Simulation summary

r2SCAN predicts that the titanium telluride Ti5Te4 (space group I4/m, no. 87) ([110] axis strained uniaxially by -1%) (remark: doubtful: the average over energy may be far from the value at the Fermi level itself, and can even change the other way) has an electronic density of states near the Fermi level (within about 0.2 eV) of 0.718 states/eV per atom. AM05 gives Zr2SiC (space group P63/mmc, no. 194) (+1% isotropic strain within the (0001) plane) an electronic density of states near the Fermi level (within about 0.2 eV) of 0.375 states/eV per atom. OFR2 gives the copper gold telluride Cu2AuTe6 (space group P-31m, no. 162) (keeping the Pd2AuTe6 lattice) an electronic density of states near the Fermi level (within about 0.2 eV) of 0.523 states/eV per atom. WC gives the Zr-Rh-Pd-Ag compound ZrRhPdAg (space group Pmmm, no. 47) (keeping the ZrRhPdCu lattice) an electronic density of states near the Fermi level (within about 0.2 eV) of 0.192 states/eV per atom and an average vF of 4.168 10⁵ m/s. LDA gives Sc2PtAl4Ge2 (space group I4/mmm) an electronic density of states near the Fermi level (within about 0.2 eV) of 0.408 states/eV per atom. LDA predicts that BaYCu2Si2 (space group P-3m1) has an electronic density of states near the Fermi level (within about 0.2 eV) of 0.436 states/eV per atom. MS-B86bl predicts that Au2Nb2SeS5 (space group Cm) has an electronic density of states near the Fermi level (within about 0.2 eV) of 0.045 states/eV per atom. r2SCAN gives Ru7Co (space group Fm-3m) (+0.8% biaxial strain in the (001) plane) an electronic density of states near the Fermi level (within about 0.2 eV) of 1.035 states/eV per atom, a strain energy of 2.837 meV atom⁻¹ and an average of the two in-plane principal stresses (tension taken as positive) of 4.229 GPa. mBEEF predicts that the Ti-V-W compound Ti2VW3 (space group P4/mmm, no. 123) has an electronic density of states near the Fermi level (within about 0.2 eV) of 1.401 states/eV per atom. MS-B86bl predicts that the Pd-Au-Ag-In compound PdAu2AgIn2 (space group R3m, no. 160) has an electronic density of states near the Fermi level (within about 0.2 eV) of 0.388 states/eV per atom. r2SCAN+D3(BJ) gives the niobium molybdenum telluride Nb2MoTe6 (space group C2/m, no. 12) (-0.5% isotropic strain within the (100) plane) an electronic density of states near the Fermi level (within about 0.2 eV) of 0.308 states/eV per atom, a strain energy of 0.492 meV atom⁻¹ and an average of the two in-plane principal stresses (tension taken as positive) of -0.440 GPa. TM predicts that the Ti-Ni compound Ti3Ni (space group I4/mmm, no. 139) has an electronic density of states near the Fermi level (within about 0.2 eV) of 1.425 states/eV per atom. r2SCAN gives SrPd2SnP (space group I4mm) (-2.4% biaxial strain in the (001) plane) an electronic density of states near the Fermi level (within about 0.2 eV) of 0.468 states/eV per atom, a strain energy of 8.950 meV atom⁻¹ and an average of the two in-plane principal stresses (tension taken as positive) of -2.763 GPa. PBEsol predicts that the Sc-Ag compound Sc2Ag5 (space group I4/mmm, no. 139) has an electronic density of states near the Fermi level (within about 0.2 eV) of 1.012 states/eV per atom. SCAN predicts that PbSi8C (space group R3m) (remark: doubtful) has an electronic density of states near the Fermi level (within about 0.2 eV) of 0.178 states/eV per atom. r2SCAN predicts that the zirconium nitride Zr3N2 (space group R-3c, no. 167) has an electronic density of states near the Fermi level (within about 0.2 eV) of 0.428 states/eV per atom. PBEsol gives the Fe-Ni compound Fe2Ni (space group P-3m1, no. 164) (-3% isotropic strain within the (11-20) plane) an electronic density of states near the Fermi level (within about 0.2 eV) of 1.392 states/eV per atom, an average vF of 2.575 10⁵ m/s, a highest spin moment of any atom of 2.190 μ_B and an average of the two in-plane principal stresses (tension taken as positive) of -12.19 GPa. r2SCAN gives ordered Ta0.5Nb0.5RuCo (space group Imm2, no. 44) an electronic density of states near the Fermi level (within about 0.2 eV) of 1.299 states/eV per atom. OFR2 gives Rh2NiPtAl4 (space group Amm2) (at 10 GPa) (remark: doubtful: the average over energy may be far from the value at the Fermi level itself, and can even change the other way) an electronic density of states near the Fermi level (within about 0.2 eV) of 0.366 states/eV per atom. SOGGA predicts that the scandium phosphide ScP (space group P63/mmc, no. 194) (B4-type starting model) has an electronic density of states near the Fermi level (within about 0.2 eV) of 0.075 states/eV per atom and a total energy with respect to the NiAs structure type of 179.1 meV atom⁻¹. TM predicts that the Y-Ir-Au compound Y4Ir3Au (space group P4/mmm, no. 123) (uniaxial [100] strain of +3%, laterally clamped) (remark: doubtful) has an electronic density of states near the Fermi level (within about 0.2 eV) of 0.487 states/eV per atom. HSE06 gives the barium gold antimonide BaAu4Sb2 (space group R-3m, no. 166) an electronic density of states near the Fermi level (within about 0.2 eV) of 0.181 states/eV per atom. SCAN+rVV10 gives Al4Ni3Ag (space group P-4m2) an electronic density of states near the Fermi level (within about 0.2 eV) of 0.331 states/eV per atom. PBEsol predicts that the Sc-Pt-Co compound ScPt2Co (space group P4/mmm, no. 123) has an electronic density of states near the Fermi level (within about 0.2 eV) of 0.898 states/eV per atom, an average vF of 2.704 10⁵ m/s, a spin polarisation near the Fermi level of -70.98 % and a highest spin moment of any atom of 1.470 μ_B. r2SCAN+SOC gives the Nb-Al-Pb compound Nb6AlPb (space group Pm-3, no. 200) an electronic density of states near the Fermi level (within about 0.2 eV) of 1.339 states/eV per atom. PBEsol predicts that Ti4SnC2Se (space group P-6m2, no. 187) (at p = 5 GPa) has an electronic density of states near the Fermi level (within about 0.2 eV) of 0.416 states/eV per atom. WC predicts that the calcium yttrium selenide CaYSe2 (space group R-3m, no. 166) has an electronic density of states near the Fermi level (within about 0.2 eV) of 0.358 states/eV per atom and an average vF of 6.422 10⁵ m/s. HSE06 gives C15 HfW2 (space group Fd-3m, no. 227) an electronic density of states near the Fermi level (within about 0.2 eV) of 0.270 states/eV per atom. LDA gives the Ti-Ta compound Ti5Ta (space group Amm2, no. 38) an electronic density of states near the Fermi level (within about 0.2 eV) of 1.429 states/eV per atom. MS2 gives the tantalum tin selenide Ta2SnSe4 (space group Imm2, no. 44) an electronic density of states near the Fermi level (within about 0.2 eV) of 0.379 states/eV per atom. HSE06 gives the titanium tantalum nickel silicide TiTa2NiSi4 (space group Pmm2, no. 25) (at p = 1.5 GPa) an electronic density of states near the Fermi level (within about 0.2 eV) of 0.450 states/eV per atom. r2SCAN predicts that Sn2Si4GeC (space group Pm, no. 6) has an electronic density of states near the Fermi level (within about 0.2 eV) of 0.082 states/eV per atom.